Calculated properties

Formula; Symmetry; Case; Functional; Remark; Unpaired electrons (charge +1); Unpaired electrons (charge 0)
In₂(CN₂)₃; R3̄c, no. 167; N-site O; r2SCAN with HSE06 band edges; further charges may be stable; 0.00; 1